Compound	System	Functional	Remark	Quadrupole coupling C_Q of ⁶⁷Zn [MHz]
Ga-Zn-O in the amorphous phase (Ga:Zn at. ratio 1:2)	Zn atom (bonded to 4 O; 3.79 Å from the defect) at an O vacancy holding two H (charge 0; as two H on metals; the missing O was bonded to 2 Ga and 1 Zn; nearest metals Zn at 1.7 Å, Ga at 2.3 Å, Ga at 2.3 Å, Zn at 3.4 Å and Ga at 3.4 Å)	LAK on r2SCAN geometries	such values missed their lab check; a learned potential made the glass	32.8